First-principles data

Compound & Symmetry & Case & lab value & Method & ΔE$_f$ [eV atom⁻¹] \\
\hline
LaNi$_4$Si$_{12}$ & Im$\bar{3}$ & no spin & - & DFT (r2SCAN) & -0.2 \\
CdI2-type FeBr2 & P-3m1 & - & formation enthalpy = -0.863 eV/atom (298 K) & r²SCAN+rVV10 & -0.7 \\
Np$_3$Rh$_4$Ge$_4$ & Immm & - & - & DFT (r2SCAN) & -0.8 \\
Sc$_2$GaAl & Amm2 & - & - & DFT (r2SCAN) & -0.6 \\
TlSbTeSe & Cm & - & - & r²SCAN+rVV10 & -0.3 \\
SrPbSb$_2$ & P4/mmm & - & - & optB86b-vdW & -0.5 \\
LiCuO$_2$ & C2/m & - & - & hybrid DFT (HSE06) & -1.1 \\
Cs3AuSe2 & R-3c & - & - & hybrid DFT (HSE06) & -1.1 \\
NbCo4Be2Si2 & I4/mmm & - & - & DFT (r2SCAN) & -0.5 \\
AuBS$_2$ & Ibam & - & - & HSEsol & -0.3 \\
Pr$_4$N$_2$Se$_3$ & C2/c & - & - & DFT (r2SCAN) & -2.0 \\
Na$_{11}$Mn$_8$(AsO$_4$)As$_8$ & P2 & - & - & DFT (r2SCAN) & -0.9 \\
KLaO2 & R-3m & - & - & DFT (PBE) & -2.6 \\
cryolite-type Na3CuF6 & P21/c & - & - & DFT (r2SCAN) & -2.5 \\
CeTa$_3$O$_9$ & Ima2 & - & - & DFT (r2SCAN) & -3.2 \\
LiBeCl$_3$ & C2 & - & - & DFT (r2SCAN) & -1.8 \\
LaMnNiGe$_2$ & I$\bar{4}$m2 & - & - & DFT (r2SCAN) & -0.7 \\
La$_2$CoCrO$_6$ & Fm$\bar{3}$m & - & - & DFT (r2SCAN) & -2.8 \\
CsTaO2Br2 & P-62m & - & - & r²SCAN+rVV10 & -2.4 \\
Pd2HgSb2 & Pmmn & - & - & r²SCAN+rVV10 & -0.3 \\
W2CoOsB2 & Pmc21 & - & - & DFT (r2SCAN) & -0.2 \\
titanium(III) oxide & C2/c & - & Ti2O3 (corundum, R-3c): formation enthalpy = -1537 kJ/mol & r²SCAN+U & -3.1 \\
germylsodium & R3m & - & - & DFT (r2SCAN) & 0.0 \\
Rb$_2$TaCl$_4$F$_2$ & C2/m & - & - & r²SCAN+rVV10 & -2.5 \\